Simulation summary

r²SCAN run on K3Mg2PdF9 (P-3m1) finished: formation energy = -3.08 eV/atom
HSE06 run on C16H12Cl3NO3 (P-1, No. 2) finished: theoretical band gap = 3.79 eV
r²SCAN run on MnFeRh4Ga2 (P4/mmm, No. 123) finished: formation energy = -0.65 eV/atom
r²SCAN+rVV10 run on BaN (C2/m, No. 12) finished: volume = 29.4 Å³/atom